We ran r2SCAN+rVV10 on Nb3Au2TlC2 in P3m1 and found that its ΔHf is -0.36 eV atom⁻¹.
When Y3Sc2Sn3 in P6_3/mcm is calculated with r2SCAN, the ΔHf is -0.84 eV atom⁻¹.
We ran r2SCAN on Ta3Pd2S6 in P63/mmc and found that its ΔHf is -0.95 eV atom⁻¹.
We ran r2SCAN on Ni4GaSi7 in I-42m and found that its ΔHf is -0.38 eV atom⁻¹.
When KTlBa5Nb8O26 in Cm is calculated with r2SCAN, the ΔHf is -2.97 eV atom⁻¹.
When Pt2Cu in Pnma is calculated with r2SCAN+rVV10, the ΔHf is -0.14 eV atom⁻¹.
When CsTi2ZnSb5 in Cmmm is calculated with r2SCAN+rVV10, the ΔHf is -0.37 eV atom⁻¹.
When CoNi2Zn in P4/mmm is calculated with r2SCAN, the ΔHf is -0.05 eV atom⁻¹.